Simulation summary

| formula | system | functional | Al-F distance (bond that the reaction forms) [Å] | Al-F Mayer bond order (bond that the reaction forms) |
|---|---|---|---|---|
| post-reaction complex of the ligand exchange SiHF$_3$ + AlH$_3$ → SiH$_2$F$_2$ + AlH$_2$F in the gas phase | singlet | ωB97X-D3(BJ) | 1.71 | 0.86 |